Calculated properties

amorphous Ga-Zn-O with Ga:Zn = 5:1, O atom (bonded to 3 Ga and 1 Zn at 1.88 to 2.28 Å), quenched structure 5, no defects / LAK on r2SCAN geometries (remark: such values missed their lab check; a learned potential made the glass; the sign means little, as η is near 1) / C_Q (e²qQ/h) of ¹⁷O 3.02 MHz
amorphous Ga-Zn-O with Ga:Zn = 2:1, O atom (bonded to 3 Ga and 1 Zn; 3.23 Å from the defect) at an O vacancy (charge 0; the missing O was bonded to 2 Ga and 1 Zn; nearest metals Ga at 1.5 Å, Ga at 1.5 Å, Zn at 2.3 Å, Ga at 2.9 Å and Ga at 3.3 Å) / HSE06 on r2SCAN geometries (remark: such values missed their lab check; a learned potential made the glass) / C_Q (e²qQ/h) of ¹⁷O 3.68 MHz